Calculated properties

Formula, Symmetry, System, Functional, Remark, Result
Co5InAl4, P4/mmm, "(101) surface, 11.1 Å film", optPBE-vdW, doubtful, spin polarization around the Fermi energy -20.27 %
Ti3MoRh, Cmcm, "(001)-oriented surface, thickness t = 8.8 Å", r²SCAN, -, surface energy 2.24 J/m2